First-principles data

[DD-PBE0] N on O's site in amorphous InGaZnO4 of low density (5.24 g/cm³), at an O site originally bonded to Zn at 1.99 Å, Zn at 2.00 Å, In at 2.05 Å, In at 2.16 Å (remark: a learned potential made the glass; not checked against measurements, and a related check on crystals missed; a single hole may be bound too weakly; one site in one model): (+/0) level's depth below the conduction band minimum = 1.26 eV, (0/-) level's depth below the conduction band minimum = 1.63 eV, (+/0) level relative to the valence band maximum = 2.40 eV, (0/-) level relative to the valence band maximum = 2.04 eV